Calculated properties

When rock-salt SnAs in Fm-3m is calculated with LDA (VWN), the calculated electronic band gap is 0.00 eV.

We ran revPBE on NbSF₂ in P4/mmm and found that its calculated electronic band gap is 0.00 eV.

When Mg₅Zn in P2/m is calculated with DFT-PBEsol (remark: doubtful), the electronic density of states near the Fermi level (within about 0.4 eV) is 0.348 states/eV per atom.

When Li6O2ClI in P4/mmm is calculated with DFT-PBE, the bulk modulus K is 48 GPa.